## monoclinic CuAg5Sn2 (Pm, #6), -1% axial strain in the [001] direction
r2SCAN results
unit-cell edge length a: 5.126 Å
b: 4.758 Å
lattice constant c: 5.918 Å
mass density: 9.668 g/cm3
mean nearest-neighbour distance: 2.880 Å
minimum first-shell distance around Ag: 2.841 Å